Formula, System, Functional, Remark, Result
ZB InP, As at an interstitial site (As_i), DFT-HSE06, the guest may have taken a host atom's site, "shortest As–P separation, defect charge +1 2.50 Å; shortest As–In separation, defect charge 0 2.55 Å"
zinc-blende AlP, As at an interstitial site (As_i), DFT-HSE06, the guest may have taken a host atom's site, "shortest As–P separation, defect charge +3 2.34 Å"